adsorbate-free Si(100) with dimers buckled in a p(2×2) pattern relative to a-Al2O3 (OH coverage 7.2 nm⁻²), initial uptake of SiH4 with no inhibitor, precursor at 10 Pa; transition-state theory on rev-vdW-DF2//r²SCAN+rVV10 (no better than guessing on published processes) (remark: this method missed its lab check on sticking probabilities; first steps on ideal surfaces, not a film's selectivity; one patch of a glass that a learned potential made; the slab has a lower form; this approach missed its lab check on selectivity; uptake on Al2O3 is rough); log10 S at 400 °C (S being the uptake rate on bare Si divided by that on Al2O3): 3.4; log10 S at 500 °C (S being the uptake rate on bare Si divided by that on Al2O3): 2.7